Calculated properties

C6H14S2Te (P-1); r²SCAN+rVV10; conduction-band density-of-states effective mass 2.2 m_0; effective DOS N_c (T = 300 K) 8.1e+19 cm^-3; energy of the next conduction band above the lowest one 0.50 eV; effective mass of holes 8.4 m_0; effective hole mass for density of states calculations 7.6 m_0; effective valence band density of states (300 K) 5.3e+20 cm^-3